First-principles data

When oxygen-vacancy–nitrogen complex near the interface of an amorphous Al2O3 film on amorphous InGaZnO4 (0.6 Å into the amorphous Al2O3 from interface 1) is calculated with HISS (remark: one site in one model; a metastable level in HSE06; the same calculation in HSE06 missed its lab check), the (0/-1) charge transition level above the a-InGaZnO4 VBM is 2.19 eV.

We ran HISS on nitrogen on oxygen's site with extra fluorine near the interface of amorphous SiO2 on amorphous InGaZnO4, model 2 (6.4 Å into the amorphous InGaZnO4 from interface 1) (remark: one site in one model; includes a wider rearrangement of the stack; an unsure charge correction; its depth differs with its charge; the same calculation in HSE06 missed its lab check) and found that its (+3/-2) charge transition level above the a-InGaZnO4 VBM is 2.11 eV.

We ran r2SCAN on near-interfacial H_i defect in an a-HfO2/a-InGaZnO4 stack (1.0 Å into the amorphous InGaZnO4 from interface 1, bonded to 1 O at charge +1, bonded to 1 In + 1 Zn at charge -1) (remark: one site in one model; one charge is only metastable; the same calculation in HSE06 missed its lab check) and found that its (+1/-1) charge transition level above the a-InGaZnO4 VBM is 2.61 eV.